Computed values

Within r2SCAN meta-GGA, Fe7Al2 (P-3m1, no. 164) is found to have an E_f of -0.2 eV atom⁻¹. SrCuGa2 (R-3m, no. 166) was studied in r2SCAN meta-GGA, where its E_f equals -0.4 eV atom⁻¹.